Calculated properties

Mo vacancy in C11b-MoSi2(112) (Si termination), surface atoms displaced to the lowest-energy structure found in the as-cut cell by r²SCAN (remark: not checked against measurements; its lowest form is Si vacancy plus Mo vacancy plus Si adatom; a lower path may exist; a lower form of the defect may exist; may depend on the cell's size; may not be converged with the cell's size; uses lower magnetic states in which it wasn't relaxed; this form of the face wouldn't be stable in equilibrium; an unusually large prefactor, for which the harmonic approximation is untested) -> attempt frequency ν_0 (Vineyard) along [11-1] 3300 THz
Si surface vacancy on C40 NbSi2(10-11) (Si-terminated), surface atoms displaced to the lowest-energy structure found in the as-cut cell by r²SCAN (remark: not checked against measurements; its lowest form is 2 × Si vacancy plus Si adatom; a lower path may exist; this form of the face wouldn't be stable in equilibrium) -> attempt frequency ν_0 (Vineyard) along [010] 22 THz, absolute value of the imaginary vibrational frequency at the transition state, along [010] 4.2 THz
Si-site vacancy at the Pd-terminated surface of the Fe2P-type Pd2Si(11-20) slab, lowest-energy termination, no surface reconstruction by r²SCAN (remark: not checked against measurements; its lowest form is Pd vacancy plus Pd on Si's site; the vibrations may not be converged with the k-points; a lower path may exist; this ideal face wouldn't be stable in equilibrium; the crystal distorts easily, so it may depend on the cell; may be far off, as the crystal is nearly unstable) -> attempt frequency ν_0 (Vineyard) along [001] 84 THz